First-principles data

With band alignment (HSE06, as a correction to r²SCAN), we obtain for the (11̄0) face of CaSi₂B₂O₈ [P1̄, #2] a conduction-band discontinuity ΔEC with respect to InP (HSE06 hybrid functional) of 5.05 eV, a valence-band discontinuity ΔEv seen by holes from InP (HSE06 hybrid functional) of 1.63 eV and a lower of the electron and hole barriers from InP (HSE06, most stable facet) of 1.63 eV.

With PBEsol, we obtain for SrMg₉Pt₂ [I4₁/amd, #141] an incompressibility of 50 GPa.

Calculations on a neutral tellurium vacancy (VTe) in AgCu₂AsTe₄ [I4̄2m, #121] with r²SCAN+rVV10 yield a total magnetic moment change ΔM upon vacancy formation of 0.00 μB.

With r²SCAN, we obtain for Hf4Al3 [P6/mmm] a crystal elongation from the Wulff construction of 1, a flatness of the crystal's equilibrium form of 1.018, a percentage of total facet area from the dominant form in the equilibrium morphology of 35 %, an area-weighted mean surface energy from the Wulff construction of 2.08 J m-2, an E_f of a 5 nm nanoparticle of -0.142 eV atom⁻¹ and a sphericity of the equilibrium crystal shape of 0.98.

Calculations on NdScO₃ [Pnma, #62] with r²SCAN yield a crystallographic density Dx of 6.08 g/cm^3 and an energy relative to competing phases of -47 meV atom⁻¹. Experimentally, it has a density of 6.122 g/cm³ (perovskite, from unit-cell volume).

Calculations on CuCdAlTe3 [Cm] with r²SCAN+rVV10, with faces that a learned potential relaxed and DFT didn't yield a formation energy of a 5 nm nanoparticle from MLIP-relaxed slabs (no DFT relaxation) of -0.305 eV atom⁻¹.

Calculations on SrPdZr7O16 [P1] with r²SCAN0 (remark: the magnetic order is undecided) yield a total magnetic moment per atom of 0.08 μB/atom.

Calculations on ordered Sr₁.₅Ca₁.₅Ru₂O₇ [P1, #1] with r²SCAN yield a crystal elongation from the Wulff construction of 1.02, a flatness of the crystal's equilibrium form of 1.319, a percentage of total facet area from the dominant form in the equilibrium morphology of 40 %, an area-weighted mean surface energy from the Wulff construction of 1.08 J m-2, an E_f of a 5 nm nanoparticle of -2.122 eV atom⁻¹ and a sphericity of the equilibrium crystal shape of 0.88.

With r²SCAN, we obtain for wurtz-stannite Li₂CdGeO₄ a lowest energy change on exchanging the positions of two dissimilar atoms of 0.66 eV.

With r²SCAN+rVV10, we obtain for Sc2Pt9Sb [P4/mmm] a volume per atom of 15.8 Å³ per atom.

Calculations on the (001) face of CaNi₂Ge₂ [I4/mmm, #139] (no spin) with r²SCAN yield a specific surface energy of 1.19 J m-2.

With r²SCAN+rVV10, we obtain for a neutral tellurium vacancy (VTe) in Bi₂GeTe₄ [R3̄m, #166] a total magnetic moment change ΔM upon vacancy formation of 0.00 μB.

With r²SCAN, we obtain for K2(ClO4)Cl [P4/nmm] a computed bandgap of 5.12 eV.

Calculations on the (100) face of wurtzite-derived orthorhombic ZnSnN₂ [Pna2₁, #33] with r²SCAN yield a specific surface energy of 1.65 J m-2.

With r²SCAN, we obtain for UTi4N4 [I4/m] an area-weighted mean surface energy from the Wulff construction of 1.28 J m-2, a percentage of total facet area from the dominant form in the equilibrium morphology of 70.3 %, a flatness of the crystal's equilibrium form of 1, a crystal elongation from the Wulff construction of 1.18 and an E_f of a 5 nm nanoparticle of -1.432 eV atom⁻¹.

Calculations on the (102) face of chalcopyrite MgSiP₂ [I4̄2d, #122] with r²SCAN yield a specific surface energy of 0.91 J m-2.